First-principles data

rhombohedral K₂Mn(CO₃)₂ (R-3m) by HSE => sizes of the largest moments within atomic spheres (Mn) 4.31 μB
TlZnVF6 (Imma) by HSE => sizes of the largest moments within atomic spheres (V) 1.53 μB
rhombohedral YMn₃(BO₃)₄ (R3) by HSE => sizes of the largest moments within atomic spheres (Mn) 3.36 μB
double perovskite La₂CoRuO₆ by HSE => sizes of the largest moments within atomic spheres (Co) 2.60 μB, sizes of the largest moments within atomic spheres (Ru) 1.17 μB
K3WCl2F6 (P-3m1) by HSE => sizes of the largest moments within atomic spheres (W) 0.44 μB
cubic MnZrF₆ by HSE => sizes of the largest moments within atomic spheres (Mn) 4.29 μB
Sr16Ti8O31 (P-1) by HSE => sizes of the largest moments within atomic spheres (Ti) 0.14 μB
monoclinic NaCrBr₄ (C2/m) by HSE => sizes of the largest moments within atomic spheres (Cr) 2.94 μB